crystal	case	theory	¹⁴N isotropic hyperfine coupling constant [MHz]	nitrogen-14 anisotropic hyperfine parameter (A∥ − a)/2 [MHz]	¹⁴N NQCC [MHz]	Voronoi spin population of the atom [electrons]
aluminum nitride (AlN)	point defect Zn_Al, charge 0, spin 1/2, about C3v symmetry, nucleus: N with 3 Al at 1.90 Å and 1 Zn at 2.23 Å, with the most spin	PBEsol on HSE06 geometries	11.6	19.9	3.78	0.419